Simulation summary

r2SCAN+rVV10 predicts that TlCd3Cl7 [C2/m, #12] has an E_above_hull of 60 meV/atom, a cohesive energy Ec of 2.76 eV per atom, a ρ_calc of 4.88 g/cm³ and a DFT+SOC formation energy of -1.328 eV per atom.

r²SCAN predicts that Sr3Pt2Ge4 [C2/m, #12] has a strontium 4d density of states at the Fermi energy per eV per strontium atom of 0.24, a platinum 5d density of states at the Fermi energy per eV per platinum atom of 0.21, a germanium 4s density of states at the Fermi energy per eV per germanium atom of 0.036 and a germanium 4p density of states at the Fermi energy per eV per germanium atom of 0.31.